Cleavage along a (111) plane doped with Pd at Al sites in Al (Fm3̄m) (1 Pd per 4 primitive in-plane unit cells (planar density 3.63 × 10¹⁴ cm⁻²), electrically neutral cell, fracture plane between layers initially 2.30 Å apart) was studied in PBEsol on rescaled r2SCAN geometries (remark: not checked against measurements), where its change in work of separation per Pd solute atom vs. the undoped crystal, without surface relaxation equals 0.14 eV, its peak cohesive stress in unrelaxed cleavage, approximated by the stress at r2SCAN's peak-stress opening equals 13.2 GPa and its relative change in peak traction compared with the pure crystal, estimated at the r2SCAN peak opening equals 9.0 %.